At the r²SCAN+rVV10 shifted to the HSE06 gap level, CsGdMnSe3 in Cmcm, No. 63 shows an index of refraction along a at a wavelength of 589 nm of 2.45, an index of refraction along b at a wavelength of 589 nm of 2.25 and a refractive index at 589 nm for light polarized along c of 2.49.

According to r²SCAN+rVV10 shifted to the HSE06 gap, TlCeTeS in R3m has a no(589 nm) of 2.63 and a refractive index at 589 nm for light polarized along c of 2.64.